vapor-phase conversion of NbH2F3 and BH3 into NbH3F2 and BH2F by exchange of ligands by CCSD(T)//ωB97X-D3(BJ) (remark: not checked against measurements) → reaction enthalpy at 298 K -30.5 kJ/mol
gas-phase protolysis Nb(N(CH3)2)5 + CH3OH → Nb(N(CH3)2)4(CH3O) + HN(CH3)2 by r²SCAN-D4//ωB97X-D3(BJ) (remark: the same calculation in ωB97M-V missed its lab check on transition metals' reaction enthalpies) → reaction enthalpy at 298 K -57.7 kJ/mol
protolytic elimination of HI from HfI4 + PH3 to form Hf(PH2)I3 in the gas phase by r²SCAN-D4//ωB97X-D3(BJ) (remark: the same calculation in ωB97M-V missed its lab check on transition metals' reaction enthalpies) → reaction enthalpy at 298 K 127.5 kJ/mol
protolytic elimination of CH4 from Ga(CH3O)(CH3)2 + CH3OH to form Ga(CH3O)2(CH3) in the gas phase by r²SCAN-D4//ωB97X-D3(BJ) → reaction enthalpy at 298 K -77.9 kJ/mol
vapor-phase conversion of Ti(C2H5)Cl3 and Zn(C2H5)2 into Ti(C2H5)2Cl2 and Zn(C2H5)Cl by exchange of ligands by ωB97M-V//ωB97X-D3(BJ) (remark: not checked against measurements) → reaction enthalpy at 298 K 4.5 kJ/mol, Gibbs energy of reaction at 100 °C and 1 bar 6.7 kJ/mol, Gibbs energy of reaction at 200 °C and 1 bar 7.4 kJ/mol, Gibbs energy of reaction at 300 °C and 1 bar 8.2 kJ/mol, Gibbs energy of reaction at 400 °C and 1 bar 8.9 kJ/mol
gas-phase reaction Hf(N(CH3)2)4 + Si(NH2)4 → Hf(N(CH3)2)3(NH2) + Si(NH2)3(N(CH3)2), second reactant: a molecular model of an amino group; surface modeled: silicon nitride by PW6B95-D3(BJ)//ωB97X-D3(BJ) (remark: not checked against measurements) → reaction enthalpy at 298 K 7.8 kJ/mol
vapor-phase conversion of ZrH2Cl2 and BH3 into ZrH3Cl and BH2Cl by exchange of ligands by CCSD(T)//ωB97X-D3(BJ) (remark: not checked against measurements) → reaction enthalpy at 298 K 126.1 kJ/mol
gas-phase oxygen transfer Rh(EtCp) + N2O → RhO(EtCp) + N2 by r²SCAN-D4//ωB97X-D3(BJ) (remark: the same calculation in ωB97M-V missed its lab check on transition metals' reaction enthalpies) → reaction enthalpy at 298 K -291.0 kJ/mol
gas-phase oxidative addition of HI to Pt(PF3)3 to form PtHI(PF3)3 by ωB97M-V//ωB97X-D3(BJ) (remark: this method missed its lab check on transition metals' reaction enthalpies; the path may end in a higher isomer of the product) → reaction enthalpy at 298 K -72.2 kJ/mol, Gibbs energy of reaction at 100 °C and 1 bar -10.3 kJ/mol, Gibbs energy of reaction at 200 °C and 1 bar 7.0 kJ/mol, Gibbs energy of reaction at 300 °C and 1 bar 24.2 kJ/mol, Gibbs energy of reaction at 400 °C and 1 bar 41.5 kJ/mol
gas-phase reaction SiH2(N(CH3)2)(OH) + H2O → SiH(N(CH3)2)(OH)2 + H2 by ωB97M-V//ωB97X-D3(BJ) → reaction enthalpy at 298 K -108.3 kJ/mol, Gibbs energy of reaction at 100 °C and 1 bar -96.6 kJ/mol, Gibbs energy of reaction at 200 °C and 1 bar -93.9 kJ/mol, Gibbs energy of reaction at 300 °C and 1 bar -91.5 kJ/mol, Gibbs energy of reaction at 400 °C and 1 bar -89.3 kJ/mol
the gas-phase protolysis BCl2OCH3 + CH3OH → BCl(OCH3)2 + HCl by PW6B95-D3(BJ)//ωB97X-D3(BJ) → reaction enthalpy at 298 K -54.1 kJ/mol
vapor-phase conversion of Hf(CH3)I3 and Al(CH3)3 into Hf(CH3)2I2 and Al(CH3)2I by exchange of ligands by r²SCAN-D4//ωB97X-D3(BJ) (remark: not checked against measurements) → reaction enthalpy at 298 K 20.4 kJ/mol
protolytic elimination of CH4 from WH2(CH3)4 + H2 to form WH3(CH3)3 in the gas phase by r²SCAN-D4//ωB97X-D3(BJ) (remark: the same calculation in ωB97M-V missed its lab check on transition metals' reaction enthalpies) → reaction enthalpy at 298 K -70.5 kJ/mol
protolytic elimination of CH4 from Al(CH3O)2(CH3) + CH3OH to form Al(CH3O)3 in the gas phase by PW6B95-D3(BJ)//ωB97X-D3(BJ) → reaction enthalpy at 298 K -128.2 kJ/mol
gas-phase ligand-transfer reaction leading from InF3 + Al(N(CH3)2)3 to In(N(CH3)2)F2 + Al(N(CH3)2)2F by PBE0-D3(BJ)//ωB97X-D3(BJ) (remark: not checked against measurements) → reaction enthalpy at 298 K -74.9 kJ/mol
gas-phase oxidative addition Rh(C2H4)Cp + Cl2 → Rh(C2H4)CpCl2 by ωB97M-V//ωB97X-D3(BJ) (remark: this method missed its lab check on transition metals' reaction enthalpies) → reaction enthalpy at 298 K -309.8 kJ/mol, Gibbs energy of reaction at 100 °C and 1 bar -253.1 kJ/mol, Gibbs energy of reaction at 200 °C and 1 bar -237.8 kJ/mol, Gibbs energy of reaction at 300 °C and 1 bar -222.7 kJ/mol, Gibbs energy of reaction at 400 °C and 1 bar -207.6 kJ/mol
the gas-phase ligand exchange Hf(N(CH3)2)3Cp + Si2H6 → HfH(N(CH3)2)2Cp + CH3N(CH3)SiH2SiH3 by PBE0-D3(BJ)//ωB97X-D3(BJ) (remark: not checked against measurements) → reaction enthalpy at 298 K 46.1 kJ/mol
the gas-phase silylation Al(CH3)3 + Si2Cl6 → Al(SiCl3)(CH3)2 + SiCl3CH3 by ωB97M-V//ωB97X-D3(BJ) (remark: not checked against measurements) → reaction enthalpy at 298 K -36.6 kJ/mol, Gibbs energy of reaction at 100 °C and 1 bar -42.9 kJ/mol, Gibbs energy of reaction at 200 °C and 1 bar -45.0 kJ/mol, Gibbs energy of reaction at 300 °C and 1 bar -47.2 kJ/mol, Gibbs energy of reaction at 400 °C and 1 bar -49.4 kJ/mol
protolytic elimination of HCl from WO(OH)2Cl2 + H2O to form WO(OH)3Cl in the gas phase by CCSD(T)//ωB97X-D3(BJ) (remark: the same calculation in ωB97M-V missed its lab check on transition metals' reaction enthalpies) → reaction enthalpy at 298 K 10.4 kJ/mol
protolytic elimination of HF from TaF5 + PH3 to form Ta(PH2)F4 in the gas phase by CCSD(T)//ωB97X-D3(BJ) (remark: the same calculation in ωB97M-V missed its lab check on transition metals' reaction enthalpies) → reaction enthalpy at 298 K 129.5 kJ/mol
the gas-phase ligand exchange TaH2F3 + BH3 → TaH3F2 + BH2F by PW6B95-D3(BJ)//ωB97X-D3(BJ) (remark: not checked against measurements) → reaction enthalpy at 298 K 16.8 kJ/mol
gas-phase reaction MoCp2 + SiH(OSiH3)3 → MoH(Si(OSiH3)3)Cp2, second reactant: a molecular model of a hydride; surface modeled: silica by PW6B95-D3(BJ)//ωB97X-D3(BJ) (remark: not checked against measurements) → reaction enthalpy at 298 K -171.6 kJ/mol
the gas-phase ligand exchange HfCl4 + GeH4 → HfHCl3 + GeH3Cl by r²SCAN-D4//ωB97X-D3(BJ) (remark: not checked against measurements) → reaction enthalpy at 298 K 139.6 kJ/mol
the gas-phase protolysis ReF6 + HCOOH → Re(HCOO)F5 + HF by PBE0-D3(BJ)//ωB97X-D3(BJ) (remark: the same calculation in ωB97M-V missed its lab check on transition metals' reaction enthalpies; strong spin-orbit coupling is left out) → reaction enthalpy at 298 K 26.1 kJ/mol
the gas-phase oxidative addition RhCp + Cl2 → RhCpCl2 by CCSD(T)//ωB97X-D3(BJ) (remark: the same calculation in ωB97M-V missed its lab check on transition metals' reaction enthalpies) → reaction enthalpy at 298 K -459.9 kJ/mol
protolytic elimination of HCl from WCl2I3 + HI to form WClI4 in the gas phase by r²SCAN-D4//ωB97X-D3(BJ) (remark: the same calculation in ωB97M-V missed its lab check on transition metals' reaction enthalpies; strong spin-orbit coupling is left out) → reaction enthalpy at 298 K 8.4 kJ/mol
the gas-phase oxidative addition CuCp + SiH4 → CuH(SiH3)Cp by PBE0-D3(BJ)//ωB97X-D3(BJ) (remark: the same calculation in ωB97M-V missed its lab check on transition metals' reaction enthalpies; a species has a lower, rearranged form; a species is a high-lying triplet, not what would really form) → reaction enthalpy at 298 K 144.5 kJ/mol
vapor-phase conversion of WH2Br3 and AlH3 into WH3Br2 and AlH2Br by exchange of ligands by PBE0-D3(BJ)//ωB97X-D3(BJ) (remark: not checked against measurements; strong spin-orbit coupling is left out) → reaction enthalpy at 298 K -43.1 kJ/mol
gas-phase ligand-exchange reaction V(N(CH3)2)4 + Si2H6 → VH(N(CH3)2)3 + CH3N(CH3)SiH2SiH3 by PW6B95-D3(BJ)//ωB97X-D3(BJ) (remark: not checked against measurements) → reaction enthalpy at 298 K 59.3 kJ/mol
protolytic elimination of HF from InF3 + H2O2 to form In(OOH)F2 in the gas phase by r²SCAN-D4//ωB97X-D3(BJ) → reaction enthalpy at 298 K 19.7 kJ/mol
the gas-phase ligand exchange RhH2Cl + AlH3 → RhH3 + AlH2Cl by PW6B95-D3(BJ)//ωB97X-D3(BJ) (remark: not checked against measurements) → reaction enthalpy at 298 K -123.9 kJ/mol
vapor-phase conversion of ZnCl2 and SiH2I2 into ZnClI and SiH2ClI by exchange of ligands by CCSD(T)//ωB97X-D3(BJ) (remark: not checked against measurements) → reaction enthalpy at 298 K -34.3 kJ/mol